[DFT-r2SCAN] Fe3NbTi2 [P4/mmm]: unscreened plasma energy of free electrons = 5.20 eV, least unscreened plasma energy over polarisations = 4.98 eV, lowest plasmon = 15.56 eV, sunlight absorbed by an opaque piece = 42 %, daylight through a 10 nm film = 23 %, width of hyperbolic range = 0.00 eV
[DFT-r2SCAN] Sn4Ru [I4/mmm]: unscreened plasma energy of free electrons = 4.81 eV, least unscreened plasma energy over polarisations = 3.88 eV, lowest plasmon = 14.84 eV, sunlight absorbed by an opaque piece = 44 %, daylight through a 10 nm film = 23 %, width of hyperbolic range = 0.00 eV
[DFT-r2SCAN] Al2Rh3Mg [P-3m1]: unscreened plasma energy of free electrons = 5.11 eV, least unscreened plasma energy over polarisations = 4.63 eV, lowest plasmon = 19.39 eV, plasmonic quality −ε1/ε2 at 633 nm = 0.14, sunlight absorbed by an opaque piece = 42 %, daylight through a 10 nm film = 29 %
[DFT-r2SCAN] ScHf4S8 [R-3m]: unscreened plasma energy of free electrons = 3.79 eV, least unscreened plasma energy over polarisations = 2.74 eV, lowest plasmon = 20.31 eV, sunlight absorbed by an opaque piece = 63 %, daylight through a 10 nm film = 81 %, width of hyperbolic range = 0.30 eV
[DFT-r2SCAN] Pd3ZrGe2 [Pmc2_1]: unscreened plasma energy of free electrons = 2.70 eV, least unscreened plasma energy over polarisations = 2.43 eV, lowest plasmon = 16.42 eV, sunlight absorbed by an opaque piece = 47 %, daylight through a 10 nm film = 27 %, width of hyperbolic range = 0.00 eV
[DFT-r2SCAN] PtY3Si3 [C2/m]: unscreened plasma energy of free electrons = 2.44 eV, least unscreened plasma energy over polarisations = 2.17 eV, lowest plasmon = 15.34 eV, sunlight absorbed by an opaque piece = 52 %, daylight through a 10 nm film = 31 %, width of hyperbolic range = 0.00 eV
[DFT-r2SCAN] In3Pt4CaSr2 [P-4m2]: unscreened plasma energy of free electrons = 4.16 eV, least unscreened plasma energy over polarisations = 3.72 eV, lowest plasmon = 10.60 eV, plasmonic quality −ε1/ε2 at 633 nm = 0.50, sunlight absorbed by an opaque piece = 39 %, daylight through a 10 nm film = 42 %
[r²SCAN+rVV10] Sr2Ge2Bi [P4/mbm]: unscreened plasma energy of free electrons = 3.49 eV, least unscreened plasma energy over polarisations = 3.29 eV, lowest plasmon = 13.13 eV, plasmonic quality −ε1/ε2 at 633 nm = 0.06, sunlight absorbed by an opaque piece = 47 %, daylight through a 10 nm film = 22 %